DFT results

Ga4NAs2Sb (I-42m, no. 121) / HSE06 / computed min. direct gap: 0.978 eV / hole effective mass (harmonic mean over directions): 0.211 m_0
ordered CuSnAs1.5Sb0.5 (C2, no. 5) / LDA / V/N: 24.5 Å³/atom